Computed values

Q: What does HSE06 hybrid DFT give for orthorhombic InAl₂PAs₂ (Immm) (in the GaAl₂PAs₂ lattice) (remark: without LO-TO splitting)?
A: The top optical phonon is 318 cm⁻¹.

Task: estimate the mTASK result for rhombohedral Ca₂AuN (calcium gold nitride) (R3m) (remark: doubtful).
Answer: hole mass (harmonic mean over directions) 4.185 m_e

Task: estimate the rev-vdW-DF2 result for tetragonal Mg-Rh-In compound MgRh₂In (P4/mmm).
Answer: volume 15.7 Å³ per atom

Task: estimate the PET-OMat-S (machine-learned potential) result for tetragonal Hf-Zr-Ag compound HfZrAg (I4mm).
Answer: energy of formation -0.13 eV per atom